Computed values

r²SCAN run on ZnPtTaO6 [P42nm] finished: total magnetic moment per atom = 0.11 Bohr magnetons per atom
r²SCAN run on La6AgGa [I4/mmm] finished: total magnetic moment per atom = 0.00 Bohr magnetons per atom
r²SCAN+U+rVV10 run on CoO6TeW [P21212, No. 18] finished: total magnetic moment per atom = 0.00 Bohr magnetons per atom
r²SCAN run on Co4Si4Y3 [Immm, No. 71] finished: total magnetic moment per atom = 0.14 Bohr magnetons per atom
r²SCAN run on Sn2Ti5W [I4/mmm, No. 139] finished: total magnetic moment per atom = 0.03 Bohr magnetons per atom
r²SCAN run on La2Si4V3 [P21/c, No. 14] finished: total magnetic moment per atom = 0.00 Bohr magnetons per atom
r²SCAN+U run on MnNaO4Pd [Imma, No. 74] finished: total magnetic moment per atom = 0.00 Bohr magnetons per atom
r²SCAN+U run on BaCrO6SnSr [F-43m, No. 216] finished: total magnetic moment per atom = 0.20 Bohr magnetons per atom
r²SCAN+U+rVV10 run on CdI2-type Br2Co finished: total magnetic moment per atom = 0.00 Bohr magnetons per atom
r²SCAN+rVV10 run on Na2PdIBr6 [P1] finished: total magnetic moment per atom = 0.00 Bohr magnetons per atom
r²SCAN+rVV10 run on CeCsMnTe3 [Cmcm, No. 63] finished: total magnetic moment per atom = 0.00 Bohr magnetons per atom
r²SCAN run on Ga2NTi6 [P4/mmm, No. 123] finished: total magnetic moment per atom = 0.00 Bohr magnetons per atom
r²SCAN+U run on Ba2CdPuO6 [P21/c] finished: total magnetic moment per atom = 0.00 Bohr magnetons per atom
r²SCAN+U run on Fe2HfO8Pa [I-4m2, No. 119] finished: total magnetic moment per atom = 0.75 Bohr magnetons per atom
r²SCAN run on AgO6Sr5 [C2/m, No. 12] finished: total magnetic moment per atom = 0.00 Bohr magnetons per atom
r²SCAN run on CoLaMg [P-1, No. 2] finished: total magnetic moment per atom = 0.35 Bohr magnetons per atom